First-principles data

Task: estimate the MACE-MPA-0 (machine-learned potential) result for Si$_{2}$CO$_{6}$ [C222, No. 21].
Answer: volume per atom 11.8 Å³/atom

Q: What does SevenNet-l3i5 (machine-learned potential) give for Zr$_{4}$As$_{3}$O [Cmmm, No. 65]?
A: The volume per atom is 18.9 Å³/atom.